First-principles data

1. amorphous InGaZnO4 of low density (5.24 g/cm³), Ga atom (with a share of the trapped electrons; neighbours O at 1.84, 1.91 and 1.91 Å; nearest metal In at 2.67 Å; 1.42 Å from the defect) at an O vacancy (charge 0; the missing O was bonded to 1 In, 1 Ga and 1 Zn; nearest metals In at 1.4 Å, Ga at 1.4 Å, Zn at 2.6 Å, Zn at 3.4 Å and Zn at 3.5 Å): LAK on r2SCAN geometries (remark: such values missed their lab check; a learned potential made the glass) ⁷¹Ga quadrupolar coupling constant C_Q -17.5 MHz, electric-field-gradient (EFG) asymmetry η 0.69